r2SCAN with HSE06 band edges gives a silver-on-potassium antisite defect (AgK) in KAgO (I4/mmm, tetragonal) (under the most favorable growth conditions for the defect) a defect formation energy at the valence band maximum (q = 0) of 0.98 eV, a defect formation energy at the valence band maximum (q = -1) of 4.05 eV and a defect formation energy at the valence band maximum (q = -2) of 7.06 eV.
r2SCAN meta-GGA gives the (011) surface of Sr5Zr3F22 (P21212) (ending in 2 F over F and F) a calculated E_g,surf of 5.05 eV.
r2SCAN meta-GGA gives Sr at infinite dilution in monoclinic Cu₆Sn₅ (remark: it replaces Sn; with a chemical potential of 0.0 eV for the replaced atom) a heat of solution with respect to the pure elemental solute of -0.27 eV.
r2SCAN meta-GGA predicts that Gd2Ti2O7 (Fd-3m) has a volume of 12.0 Å³/atom.
r2SCAN meta-GGA gives the (101) surface of NdZn₂ (Imma, orthorhombic) (outermost layer 2 Zn, subsurface Nd) a surface energy γ of 1.32 J/m2.
r2SCAN with HSE06 band edges gives N on S's site in AgGaGeS4 (I-4) a number of singly occupied orbitals in the +2 charge state of 1, a number of singly occupied orbitals in the +1 charge state of 0.00, a number of singly occupied orbitals in the 0 charge state of 1 and a number of singly occupied orbitals in the -1 charge state of 0.00.
r2SCAN with HSE06 band edges gives a vacant selenium site (VSe) in CuMg₂AlSe₄ (I4̄2m, tetragonal) a (+2/0) CTL above the VBM of 1.02 eV, a (+2/0) CTL below the CBM of 1.70 eV, a (0/-1) CTL above the VBM of 2.34 eV and a (0/-1) CTL below the CBM of 0.38 eV.
r2SCAN with HSE06 band edges predicts that silicon at the oxygen position (SiO) in alpha-alumina (R3̄c, rhombohedral) (remark: further charges may be stable) has a number of singly occupied orbitals in the +4 charge state of 0.00, a number of singly occupied orbitals in the +2 charge state of 0.00, a number of singly occupied orbitals in the +1 charge state of 1, a number of singly occupied orbitals in the 0 charge state of 0.00, a number of singly occupied orbitals in the -1 charge state of 1 and a number of singly occupied orbitals in the -2 charge state of 0.00.
r2SCAN+rVV10 predicts that CeMo2O8 (P-3m1) has a monolayer thickness between outermost atomic centers of 7.01 Å, a monolayer strain on release from the crystal of -1.8 %, a bulk interlayer spacing of 4.84 Å and a closest atomic contact between neighboring layers of 3.14 Å.
r2SCAN+rVV10 predicts that InSnTe3 (C2/m) has a bulk interlayer spacing of 11.17 Å and a closest atomic contact between neighboring layers of 3.47 Å.
PBE0 predicts that the hafnium-phosphorus pair (HfSi–PSi) in β-silicon nitride (P6₃/m, hexagonal) has a pairing energy for Hf_{Si}× + P_{Si}• -> (Hf_{Si}-P_{Si})• (positive = bound) of 0.26 eV and a pairing energy for Hf_{Si}× + P_{Si}′ -> (Hf_{Si}-P_{Si})′ (positive = bound) of 0.91 eV.
r2SCAN+rVV10 predicts that a neutral vacant tellurium site (VTe) in beta-tellurium dioxide (Te-rich limit) has an energy of formation with atoms fixed at their unrelaxed positions of 9.35 eV and a Δμ_tot of 2 Bohr magnetons.
r2SCAN+rVV10 gives the (101) surface of BaMg₂Bi₂ (I4/mmm, tetragonal) (outermost layer Bi, subsurface Mg) a perpendicular relaxation of the outermost bismuth atoms away from the slab's central plane of 0.05 Å.
r2SCAN meta-GGA gives the (010) surface of CaAg₂IrF₈ (P2/m, monoclinic) (outermost layer a half layer of CaF₂, subsurface Ag) a local moment on the iridium atoms nearest the surface of 0.42 Bohr magnetons.
r2SCAN meta-GGA gives the (010) surface of CuMgVO4 (Cmcm) (ending in 2 O over Cu) an average surface stress (f_xx + f_yy)/2 (positive in tension) of 1.5 N/m.
r2SCAN with HSE06 band edges gives Li on Ca's site in CaZn3O4 (Cm) (in the growth that favours it most) a defect formation energy E^f for a mid-gap Fermi level of 0.05 eV.
HSE06 hybrid DFT predicts that the (010) surface of cesium tellurate (Pnma, orthorhombic) (outermost layer O, subsurface Cs₂TeO₂, from the bulk band edges) has an electron affinity of 2.66 eV.
r2SCAN on a learned potential's paths predicts that copper interstitial migration in copper cobalt tin sulfide (I4̄2m, tetragonal) (ion charge: 1, path: the easiest) has a diffusion energy barrier of 0.17 eV.
r2SCAN meta-GGA gives the (101) surface of SrNiSn₃ (I4mm, tetragonal) (outermost layer a half layer of Sr, subsurface Sn and Ni and, on the other side, outermost layer a half layer of Sr, subsurface Sn and Sn) an average surface energy of 0.72 J/m2 and a mean tensile surface stress averaged over in-plane directions of 1.3 N/m.
r2SCAN with HSE06 band edges predicts that hydrogen in an interstitial position (Hᵢ) in antifluorite magnesium germanide (Fm3̄m, cubic) has a (+1/-1) CTL above the VBM of 0.33 eV and a (+1/-1) CTL below the CBM of 0.18 eV.
DD-RSH-CAM gives copper in an interstitial position (Cuᵢ) in zincite (zinc oxide) a ZPL (h⁺ capture at q = +1) of 2.73 eV and a mean phonon energy of the q → q + 1 hole-capture transition with q = +1 of 37 meV.
r2SCAN meta-GGA gives the (100) surface of Be5Te3Se2 (I-4m2) (ending in Be5Te3Se2 over Be5Te3Se2, from the bulk band edges) a VBM depth below vacuum of 5.49 eV.
r2SCAN with HSE06 band edges gives Ga on Cd's site in CdGa4As4Se (R3m) a (+1/0) CTL above the VBM of 1.11 eV and a (+1/0) CTL below the CBM of 0.00 eV.
r2SCAN meta-GGA gives the (101̄) surface of Ti₄Ta₂C₅ (C2/m, monoclinic) (outermost layer Ta, subsurface Ti₄C₅) a surface energy γ of 2.13 J/m2.